Calculated properties

| crystal | space group | theory | energy of formation [eV/atom] |
|---|---|---|---|
| ordered Ge$_{1.5}$Si$_{1.5}$N$_4$ | #9 | MACE-MPA-0 (machine-learned potential) | -0.6 |